Q: What does HSE06 on r²SCAN geometries give for an O atom (bonded to 1 In, 1 Ga and 1 Zn at 1.79 to 2.05 Å) in amorphous InGaZnO4 cooled from the melt at 3 K/ps (melt-quench model no. 2, without defects) (remark: such values missed their lab check; a learned potential made the glass)?
A: The C_Q(¹⁷O) is 4.74 MHz.